Computed values

rocksalt MgO, substitutional C impurity at the Mg site, defect charge -2, spin moment 2 μB, off-center C in a vacancy-interstitial-like configuration by HSE06 hybrid DFT -> d(C–O) for the nearest O atom among the neighbours of C and of its original site 1.34 Å, longitudinal spring constant between carbon and its nearest oxygen atom among the neighbors of its relaxed and initial positions 40.0 eV/Å², C–Mg distance for the 2 nearest Mg atoms among the neighbors of C and of its initial site 2.07 Å, k_stretch(C–Mg) for the 2 nearest Mg neighbouring C or its starting site 7.8 eV/Å², interatomic distance from C to each of its 2nd to 3rd nearest O among the neighbours of C and of its original site 2.61 Å, longitudinal force constant between C and each of the 2nd to 3rd nearest O atoms neighboring it or its starting site 2.1 eV/Å²